antifluorite Li2Se (space group Fm-3m)
functional: DFT (PBEsol)
lattice constant a: 5.946 Å
density: 2.933 g/cm³
mean distance to the nearest neighbour: 2.575 Å
mean distance from Se to its 8 nearest neighbours: 2.575 Å
experiment: a = 6.017 Å (antifluorite), density 2.83 g/cm³ (fluorite, X-ray)